DFT results

According to DFT (PBEsol), the Fe_Se^{0} defect in rhombohedral Rb2FeSe2O6 (R-3m) (44-atom cell, from the pure elements) has a ΔE_f of -0.55 eV. At the DFT (PBEsol) level, the V_Sr^{0} defect in tetragonal Sr2RhCoSi2 (P-4m2) (24-atom cell, from the pure elements) shows a ΔE_f of 2.55 eV. At the MACE-MPA-0 (machine-learned potential) level, a neutral Pt-on-Rh antisite (4-fold site) in Ca2Rh3PtSn4 (P-4m2) (30-atom cell, from the pure elements) (remark: doubtful: it relaxed to a cell whose proportions differ from the given one's by over 8%) shows a ΔE_f of -0.20 eV. At the hybrid DFT (HSE06) level, the V_Ge^{0} defect in hexagonal Nb4B2SnGe (P-6m2) (32-atom cell, from the pure elements) (remark: doubtful: it includes the strain energy of another functional's geometry) shows a ΔE_f of 2.67 eV. At the SevenNet-0 (machine-learned potential) level, the v_Ga^{0} defect (site 1 of 2) in orthorhombic V12Ga3Sn (Pmmm) (32-atom cell, from the pure elements) shows a ΔE_f of 2.66 eV. At the PET-OMat-S (machine-learned potential) level, the H_i^{0} defect in monoclinic Ca3Au2Ga7 (C2/m) (36-atom cell, from the pure elements) shows a ΔE_f of 0.36 eV. According to r²SCAN+D3(BJ), the Ga_Al^{0} defect (site 2 of 3) in monoclinic Ga3Al4BN8 (Cm) (32-atom cell, from the pure elements) has a ΔE_f of 2.03 eV. According to hybrid DFT (HSE06), a neutral Na-on-Ta antisite in NaBaTa2O6 (Cmmm) (30-atom cell, from the pure elements) (remark: doubtful: it includes the strain energy of another functional's geometry) has a ΔE_f of 4.42 eV. At the r²SCAN+rVV10 level, the V_Si^{0} defect in orthorhombic Co3NiSiGe (Pmn21) (24-atom cell, from the pure elements) shows a ΔE_f of 2.68 eV. At the DFT (PBEsol) level, a neutral Zr interstitial in HfZrC2 (P-3m1) (36-atom cell, from the pure elements) shows a ΔE_f of 9.07 eV. According to DFT (PBEsol), neutral antisite vanadium on the Au sublattice in hexagonal V4AuSiC2 (P-6m2) (32-atom cell, from the pure elements) has a ΔE_f of 0.29 eV. At the DFT (PBEsol) level, the V_Mo^{0} defect (next to 2 C and 1 N) in monoclinic Mo2Ru2CN (Pm) (36-atom cell, from the pure elements) (remark: doubtful: it relaxed to a cell whose proportions differ from the given one's by over 8%) shows a ΔE_f of 2.67 eV. According to hybrid DFT (HSE06), the V_Y^{0} defect (site 1 of 2) in trigonal La3Y2LuO9 (P3m1) (30-atom cell, from the pure elements) (remark: doubtful: it includes the strain energy of another functional's geometry) has a ΔE_f of 13.15 eV. At the hybrid DFT (HSE06) level, the F_i^{0} defect in trigonal CsGeO6I (P312) (27-atom cell, from the pure elements) (remark: doubtful: it includes the strain energy of another functional's geometry) shows a ΔE_f of 0.74 eV. At the PBEsol+D3(BJ) level, the Te_i^{0} defect in hexagonal CsLaTe2 (P63/mmc) (32-atom cell, from the pure elements) (remark: doubtful: it includes the strain energy of another functional's geometry) shows a ΔE_f of 0.60 eV. At the hybrid DFT (HSE06) level, the V_Zn^{0} defect in orthorhombic MgCdZn2O4 (Pmm2) (32-atom cell, from the pure elements) (remark: doubtful: it includes the strain energy of another functional's geometry) shows a ΔE_f of 7.28 eV.